Simulation summary

## aqueous reaction of OH⁻ and N(CH$_3$)$_4$⁺ with Si(NH$_2$)F$_2$-N(SiH$_3$)$_2$ (a model cluster for Si3N4) that breaks the Si–N bond, 3 extra explicit H2O, [preassociated etchant] = 1 M, associative mechanism
LC-ωPBE-D3(BJ)/SMD//B3LYP-D4 results
remark: this method missed its lab check; in ωB97M-V/SMD it lies below a neighboring minimum, so is no barrier from that side
Gibbs energy ΔG of transition state 3 (hydrogen transfer step) with respect to infinitely separated reactants at 25 °C: -10.9 kJ/mol

## Zr–O bond cleavage in the zirconium silicate cluster model Zr(OSiH$_3$)$_2$(OH)–OSiH$_3$ by HF with H$_3$O⁺ in aqueous solution, microsolvated by 3 additional H2O, c(preassociated etchant) = 1 mol/L, entering ligand first adds to the metal center
r2SCAN-D4/SMD//B3LYP-D4 results
remark: this method missed its lab check; includes the metal's uptake of water; the metal may hold too few waters; forms with a further bridge, which can be much lower, were left out
G(TS3, Zr-O breaking) − ΣG(isolated reactants) at 25 °C: -46.8 kJ/mol
Gibbs energy ΔG of the post-reactive complex relative to the reactants at infinite separation (25 °C): -60.3 kJ/mol